Simulation summary

Within DFT (r2SCAN), Ba2PtFeZn6 (Fm-3m) (remark: doubtful) is found to have an electronic density of states near the Fermi level (within about 0.2 eV) of 0.494 states/eV per atom.